DFT results

compound, theory, remark, n-type barrier height [eV], p-type barrier height [eV]
Fm-3m LaH2(110) on P-4m2 AlInAs2(112) [zincblende (110)], r2SCAN+rVV10 with HSE06 band edges, this method failed a lab check: a barrier's change between two metals on one substrate, 0.11, 1.29
TiH2 on Ge(110), r2SCAN with HSE06 band edges, this method failed its lab check, 0.47, 0.18